Computed values

| Formula | Symmetry | Theory | Result |
|---|---|---|---|
| Y₂MgCu₂ | P4/mbm | r2SCAN | Q_LSP (−ε′/ε″) at 250 nm 0.00; spectral reflectance at 250 nm 31 %; luminous transmittance in daylight (10 nm film) 36 % |
| tin ditelluride (SnTe₂) | P3m1 | r2SCAN | Q_LSP (−ε′/ε″) at 250 nm 0.72; spectral reflectance at 250 nm 48 %; luminous transmittance in daylight (10 nm film) 14 %; absolute reflectance anisotropy between polarizations at 250 nm 9 points |